| Compound | Space group | System | Theory | Result |
|---|---|---|---|---|
| orthorhombic Cs$_{2}$SnBr$_{2}$I$_{4}$ | Imm2 | (110) face, 6.6 Å thick layer | HSE06@PBE | VBM depth below vacuum 6.30 eV |
| trigonal YMoSe$_{3}$ | P3m1 | - | PBE+D3(BJ) | ΔH$_{f}$ -0.79 eV atom⁻¹ |